Calculated properties

At the r²SCAN level, the Y_Al–Zn_Al center in alpha-alumina (net charge -1 e) (remark: such values missed their lab check) shows an initial-state O 1s binding-energy shift from the perfect crystal (one atom 3.0 Å from the defect's centre) of -1.11 eV, an initial-state O 1s binding-energy shift from the perfect crystal (one atom 3.1 Å from the defect's centre) of -0.76 eV, an initial-state O 1s binding-energy shift from the perfect crystal (one atom 3.2 Å from the defect's centre) of -0.59 eV and an initial-state O 1s binding-energy shift from the perfect crystal (one atom 3.4 Å from the defect's centre) of -0.59 eV.